- monoclinic HfO2 [P21/c], Al on Hf's site next to N on O's site, charge -1, spin 1/2, on the O site with 3 Hf at a mean 2.08 Å, about C1 symmetry, nucleus: Al with 5 O at 1.85 to 2.12 Å and 1 N at 1.99 Å, part of the defect, 1.99 Å from the atom with the most spin: DD-PBE0 on HSE06 geometries (remark: this charge is never the stable one; the isotropic part lacks core polarization) ²⁷Al Fermi contact coupling A_iso -34.1 MHz, ²⁷Al anisotropic hyperfine constant b (A∥ = a + 2b) 0.61 MHz
- α-aluminum(III) oxide, substitutional C on the O site (C_O), charge +1, spin 1/2, about C1 symmetry, nucleus: Al with 5 O at 1.87 to 2.02 Å and 1 C at 1.94 Å, 1.94 Å from the atom with the most spin: r2SCAN on HSE06 geometries (remark: this charge is never the stable one; the isotropic part lacks core polarization) ²⁷Al Fermi contact coupling A_iso -39.4 MHz, ²⁷Al anisotropic hyperfine constant b (A∥ = a + 2b) 0.50 MHz
- wurtzite AlN [P63mc], P on N's site, charge +3, spin 1/2, about C1 symmetry, nucleus: Al with 4 N at 1.87 to 1.91 Å, 4.98 Å from the atom with the most spin: HSE06 (remark: a lower, rearranged state exists; the isotropic part lacks core polarization) ²⁷Al Fermi contact coupling A_iso 8.37 MHz, ²⁷Al anisotropic hyperfine constant b (A∥ = a + 2b) 1.98 MHz
- diamond cubic elemental silicon, Au–Al complex (Au_Si–Al_Si), charge +1, spin 1/2, about Cs symmetry, nucleus: Al with 3 Si at 2.42 to 2.44 Å and 1 Au at 2.56 Å, part of the defect, 3.98 Å from the atom with the most spin: HSE06 (remark: the isotropic part lacks core polarization) ²⁷Al Fermi contact coupling A_iso -11.8 MHz, ²⁷Al anisotropic hyperfine constant b (A∥ = a + 2b) 1.70 MHz
- beta-trisilicon tetranitride [P6₃/m], vacancy–Al complex (V_N–Al_Si), charge +1, spin 1/2, on the N site with 3 Si at a mean 1.73 Å, about Cs symmetry, nucleus: Al with 3 N at 1.77 Å, part of the defect, 3.46 Å from the atom with the most spin: HSE06 (remark: this charge is never the stable one; the isotropic part lacks core polarization) ²⁷Al Fermi contact coupling A_iso 11.9 MHz, ²⁷Al anisotropic hyperfine constant b (A∥ = a + 2b) 3.99 MHz
- α-quartz silicon(IV) oxide [P3₂21], C–Al complex (C_Si–Al_Si), charge +1, spin 1, about C1 symmetry, nucleus: Al with 4 O at 1.68 to 1.81 Å, part of the defect, 3.56 Å from the atom with the most spin: HSE06 (remark: the isotropic part lacks core polarization) ²⁷Al Fermi contact coupling A_iso -13.6 MHz, ²⁷Al anisotropic hyperfine constant b (A∥ = a + 2b) -0.36 MHz
- anatase TiO2 [I41/amd], Al on Ti's site, charge 0, spin 1/2, about Cs symmetry, nucleus: Al with 6 O at 1.85 to 1.94 Å, part of the defect, 1.94 Å from the atom with the most spin: DD-PBE0 on HSE06 geometries (remark: a lower, rearranged state exists; the isotropic part lacks core polarization) ²⁷Al Fermi contact coupling A_iso -16.7 MHz, ²⁷Al anisotropic hyperfine constant b (A∥ = a + 2b) 1.08 MHz